First-principles data

- Nb(CH3NCH2)(N(CH3)2)4 adsorbed on Si-terminated NbSi2(10-12): rev-vdW-DF2 minimum bond length from adsorbed-species niobium to surface silicon 3.22 Å, minimum bond length from adsorbed-species carbon to surface silicon 1.93 Å, minimum bond length from adsorbed-species nitrogen to surface niobium 2.37 Å, minimum bond length from adsorbed-species nitrogen to surface silicon 1.89 Å, d(Nb–C) in the adsorbate 2.58 Å, longest Nb-N bond length in the adsorbate 2.49 Å